DFT results

Within GFN1-xTB (tight binding), rhombohedral Si₅C₂Ge₃ [R3m] (at a pressure of 6 GPa) is found to have a volume of 17.0 Å³ per atom.
Within PBEsol, tetragonal BaMgAl₃ [I4̄m2] (+2% [100] uniaxial strain) is found to have a volume of 24.7 Å³ per atom.